{"formula": "Al2Cu2Ni", "case": "(0001) film, around 10 Å in thickness, indices relative to the ordered structure's axes, outermost Al exchanged for Mg", "xc": "WC", "remark": "doubtful", "largest spin moment on one atom [μB]": 0.000}
{"formula": "CrSi2 (0 0 1) surface", "sg": "Fddd, No. 70", "case": "10.5 Å thick layer", "xc": "LAK", "largest spin moment on one atom [μB]": 2.183}